{"formula": "Fe3Ge", "sg": "Pm-3m", "case": "(311) surface, 6.5 Å film", "xc": "EV93", "work function [eV]": 3.86}
{"formula": "Rh3Ni4", "sg": "I4/mmm", "case": "(1 0 1) surface plane, t_film = 7.8 Å", "xc": "GGA-PBEsol", "work function [eV]": 4.72}
{"formula": "Ta8Nb3", "sg": "C2/m", "case": "(1 1 0) surface plane, t_film = 13.3 Å", "xc": "GGA-PBEsol", "work function [eV]": 4.18}
{"formula": "SrInN", "case": "slab cut parallel to the (100) plane, thickness ≈ 10 Å, indices referred to the ordered cell", "xc": "r2SCAN meta-GGA", "work function [eV]": 3.00}
{"formula": "V3GaC", "sg": "Cmcm", "case": "(1 1 0) surface plane, t_film = 11.3 Å", "xc": "HSE06 hybrid DFT", "work function [eV]": 3.61}
{"formula": "V4Ru3Co", "sg": "P4/mmm", "case": "(1 1 0) surface plane, t_film = 4.2 Å", "xc": "r2SCAN meta-GGA", "remark": "doubtful", "work function [eV]": 4.53}
{"formula": "Nb2Mo3Si10", "sg": "Fmmm", "case": "(001) surface, 11.4 Å film", "xc": "TM", "work function [eV]": 3.77}
{"formula": "V5Al", "sg": "Cmmm", "case": "(1 0 0) surface plane, t_film = 6.4 Å", "xc": "r2SCAN meta-GGA", "work function [eV]": 5.05}
{"formula": "RhPt2Ni2Al5", "sg": "P4/mmm", "case": "(1 1 0) surface plane, t_film = 8.3 Å", "xc": "SOGGA", "work function [eV]": 4.82}
{"formula": "Pd2AuAg2In2", "sg": "C2/m", "case": "(100) surface, 13.7 Å film", "xc": "HSE06 hybrid DFT", "work function [eV]": 4.07}
{"formula": "Pd3AuSn", "sg": "C2/c", "case": "(0 0 1) surface plane, t_film = 6.9 Å", "xc": "HSE06 hybrid DFT", "work function [eV]": 4.76}
{"formula": "Cr", "sg": "Im-3m", "case": "(311) surface, 6.4 Å film", "xc": "HSE06 hybrid DFT", "work function [eV]": 4.21, "experiment": "Cr (Im-3m): work function = 4.6 eV (average value)"}
{"formula": "Ti2In", "sg": "P6_3/mmc", "case": "(11-20) surface plane, t_film = 9.4 Å", "xc": "GGA-PBEsol", "work function [eV]": 4.45}
{"formula": "Sc2GaSn3", "sg": "I4_1/amd", "case": "(0 0 1) surface plane, t_film = 15.1 Å", "xc": "DFT-LDA", "work function [eV]": 4.39}
{"formula": "SrIrBN", "sg": "P4/nmm", "case": "(1 0 0) surface plane, t_film = 13.1 Å", "xc": "optB88-vdW", "work function [eV]": 3.25}
{"formula": "HfAgZn", "case": "slab cut parallel to the (11-20) plane, ≈9-Å-thick layer", "xc": "BEEF-vdW", "work function [eV]": 4.67}